| Crystal | Case | Functional | Remark | Result |
|---|---|---|---|---|
| hexafluoroacetylacetone (enol) adsorbed on GaN(0001), with NH2 on three in four of the top Ga atoms and NH3 on the rest | adsorbed as the whole molecule, 0.95 per square nanometre | r2SCAN+rVV10 | the slab has an unscreened polarization field; at best metastable, as a reacted form is lower in r2SCAN+rVV10 | E_def,surf 0.02 eV; distortion energy of the adsorbate, E_dist,ads 0.04 eV; interaction energy (E_int) of the distorted fragments, adsorbate and surface -0.79 eV; change in nonlocal dispersion energy on adsorption -0.46 eV |
| MeOH adsorbed on bare WC(0001), ending in W | adsorbed as the whole molecule, 1.14 per square nanometre | r2SCAN+rVV10 | - | E_def,surf 0.06 eV; distortion energy of the adsorbate, E_dist,ads 0.02 eV; interaction energy (E_int) of the distorted fragments, adsorbate and surface -1.09 eV; change in nonlocal dispersion energy on adsorption -0.24 eV; zero-point vibrational energy difference upon adsorption 0.05 eV; harmonic wavenumber of the highest-frequency adsorbate mode 3679 1/cm |
| RuCp2 adsorbed on bare Ru(0001) | adsorbed as the whole molecule, 0.99 per square nanometre | r2SCAN+rVV10 | partly dissociated, with a bond stretched by over 18% | E_def,surf 0.31 eV |
| RuO4 on the clean TiN(111) surface, Ti-terminated | adsorbed as the whole molecule, 1.08 per square nanometre | r2SCAN+rVV10 | partly dissociated, with a bond stretched by over 18%; may include a change of the slab's magnetic state; the slab's magnetism is unchecked; the slab's magnetism is probably much exaggerated; at best metastable, as a reacted form is lower in r2SCAN+rVV10 | E_def,surf 0.43 eV; distortion energy of the adsorbate, E_dist,ads 7.95 eV; interaction energy (E_int) of the distorted fragments, adsorbate and surface -20.63 eV; change in nonlocal dispersion energy on adsorption -0.46 eV; zero-point vibrational energy difference upon adsorption -0.03 eV; harmonic wavenumber of the highest-frequency adsorbate mode 934 1/cm |
| SiHCl3(ads) on freestanding ML-WS2 | adsorbed as the whole molecule, 0.72 per square nanometre | r2SCAN+rVV10 | - | E_def,surf 0.00 eV; distortion energy of the adsorbate, E_dist,ads 0.00 eV; interaction energy (E_int) of the distorted fragments, adsorbate and surface -0.36 eV; change in nonlocal dispersion energy on adsorption -0.29 eV; zero-point vibrational energy difference upon adsorption 0.01 eV; harmonic wavenumber of the highest-frequency adsorbate mode 2302 1/cm |
| CF4 adsorbed on bare bixbyite Y2O3(111) | coverage 0.52 per nm², intact | r2SCAN+rVV10 | - | E_def,surf 0.00 eV; distortion energy of the adsorbate, E_dist,ads 0.01 eV; interaction energy (E_int) of the distorted fragments, adsorbate and surface -0.43 eV; change in nonlocal dispersion energy on adsorption -0.21 eV; zero-point vibrational energy difference upon adsorption 0.02 eV; harmonic wavenumber of the highest-frequency adsorbate mode 1293 1/cm |
| WF6 adsorbed on bare IrO2(110) | coverage 0.83 per nm², intact | r2SCAN+rVV10 | partly dissociated, with a bond stretched by over 18%; the thin slab distorts | E_def,surf 0.40 eV; distortion energy of the adsorbate, E_dist,ads 3.76 eV; interaction energy (E_int) of the distorted fragments, adsorbate and surface -6.09 eV; change in nonlocal dispersion energy on adsorption -0.48 eV |
| MoF6 adsorbed on hydroxylated monoclinic HfO2(001), with 7.6 bridging OH per nm² | coverage 0.95 per nm², intact | r2SCAN+rVV10 | at best metastable, as a reacted form is lower in r2SCAN+rVV10 | E_def,surf 1.32 eV; distortion energy of the adsorbate, E_dist,ads 2.75 eV; interaction energy (E_int) of the distorted fragments, adsorbate and surface -5.73 eV; change in nonlocal dispersion energy on adsorption -0.46 eV |